{"compound": "MgZn5Ga2 intermetallic", "space_group": "Immm, no. 71", "method": "r2SCAN meta-GGA", "ε2^inter(0.5 eV)": 89, "ε2^inter(0.75 eV)": 59, "ε2^inter(1 eV)": 47, "ε2^inter(1.25 eV)": 42, "ε2^inter(1.5 eV)": 42, "ε2^inter(2 eV)": 30}